Calculated properties

HSE06-D3//r²SCAN+rVV10 gives Ta(OEt)5 adsorbed on α-cristobalite SiO2(101) with 4.9 single silanols per nm² (coverage 0.61 per nm², intact) (remark: the same calculation in r2SCAN+rVV10 missed its lab check; counts from the monomer, though the vapour can be largely dimers) an E_ad (negative values indicate attraction to the surface) of -1.61 eV.